Calculated properties

Formula, Symmetry, Case, Theory, Remark, Hole eff. mass (directional harmonic avg.) [mₑ], Strain energy Es [meV/atom], Shear stress component [GPa]
orthorhombic C2H6Cl5SeTa, "Cmc2_1, #36", +1.12% shear strain between [001] and [100], r2SCAN+D3(BJ), doubtful: the cell may not be fully relaxed, 4.186, 0.028, 0.039